DFT results

DFT (r2SCAN) run on Si dangling bond backed by two O and one Si near the SiO₂/Si(001) interface (model 2), 0.9 Å into the amorphous SiO2 from interface 1 (remark: one site in one model; shallow levels aren't counted; the defect moves or rebonds away from this site) finished: stable charge state throughout the Si band gap = 1 e
TASK run on Si4O5N2 on Si(001), Si dangling bond (backed by three Si, a model of the Pb1 centre) with added O near the interface, 1.1 Å into the Si from interface 2 (remark: one site in one model; shallow levels aren't counted; a lower structure may be missing; the passivant also bonds to other atoms) finished: stable charge state throughout the Si band gap = -1 e
HISS run on V_O near the HfO₂/Si(001) interface, 2.6 Å into the amorphous HfO2 from interface 2, the lower (001) face of Si against HfO2, at a site bonded to 3 Hf (remark: one site in one model; shallow levels aren't counted; a lower structure may be missing) finished: stable charge state throughout the Si band gap = 2 e